LiNbF6 (Fm-3m)
functional: PBEsol
static dielectric constant: 5.9

Bi2Ca2O7 (P-1)
functional: r²SCAN
static dielectric constant: 13.0

ZnCaOTe (P63mc)
functional: PBEsol
static dielectric constant: 13.5

MgCdGe2P4 (I-4)
functional: PBEsol
static dielectric constant: 13.3

BaSbO2Cl (Cmcm)
functional: GAM
static dielectric constant: 12.9

ordered BeS0.5Se0.5 (I-42d), at 8 gigapascals
functional: r²SCAN
static dielectric constant: 7.0

Sn3NO4F3 (R3)
functional: PBEsol
static dielectric constant: 15.0

sodium tetrachlorozincate (Cmmm)
functional: r²SCAN
static dielectric constant: 7.0

Cs6OSe2 (P-3m1)
functional: r2SCAN+D3(BJ)
static dielectric constant: 13.2

ZnO (P63mc)
functional: r²SCAN
remark: doubtful
static dielectric constant: 9.2
measured: ZnO (wurtzite, P63mc): static permittivity = 8.5 (298 K)

Mg2Ge2P3N (C2)
functional: PBEsol
remark: doubtful
static dielectric constant: 13.3

GaAlAgKS4 (I-4)
functional: PBEsol
static dielectric constant: 8.3

Sn2Ba3O7 (Cmmm)
functional: PBEsol
static dielectric constant: 27.1

ordered Ba0.2Sr0.4Ca0.4O (C2/m)
functional: r²SCAN
static dielectric constant: 25.5

MgGePAs (I212121), cell parameters taken from MgSnPAs
functional: PBEsol
remark: doubtful
static dielectric constant: 15.7

SnMgCs2Te4 (I-42m)
functional: PBEsol
static dielectric constant: 9.5

Ag5YBa2S6 (C2/m), ε_biax = +1% in the (010) plane, all other strains zero
functional: PBEsol
static dielectric constant: 16.1

ordered Mg0.25Cd0.75S0.5Te0.5 (Fmm2)
functional: r²SCAN
static dielectric constant: 9.4

Ruddlesden-Popper Zn2K3F7, (100)-plane biaxial strain: +1.6%
functional: PBEsol
static dielectric constant: 9.6

BaSrZn4O6 (C2/m)
functional: r²SCAN
static dielectric constant: 28.8

SnLa2PbO6 (R3)
functional: PBEsol
static dielectric constant: 22.3

CuPS3 (P42/mnm), at 2 gigapascals
functional: r2SCAN+D4
static dielectric constant: 8.7

ordered Cs0.2Rb0.2Li0.6I (Cm)
functional: PBEsol
static dielectric constant: 8.7

ReRb2CsO4 (I-4), (001)-plane biaxial strain: +0.8%
functional: PBEsol
static dielectric constant: 9.4

InSbO3 (R3m), at 1.5 gigapascals
functional: SG4
static dielectric constant: 10.0

KFrBr2 (R-3m)
functional: r²SCAN
static dielectric constant: 5.3

ScSeO3Cl (P21/m)
functional: PBEsol
static dielectric constant: 11.0

InGaY4N6 (Cm)
functional: PBEsol
remark: doubtful
static dielectric constant: 22.3

ordered Al1.5Ga0.5CO (Fmm2)
functional: r²SCAN
static dielectric constant: 12.1

NaGeCl3 (R3c), (0001)-plane biaxial strain: +0.75%
functional: r2SCAN+D3(BJ)-ATM
static dielectric constant: 5.2

Ca5P8 (C2/m)
functional: PBEsol
remark: doubtful
static dielectric constant: 17.4

ZrMgNa2Se4 (P2/m), (010)-plane biaxial strain: +1%
functional: r²SCAN
remark: doubtful
static dielectric constant: 29.3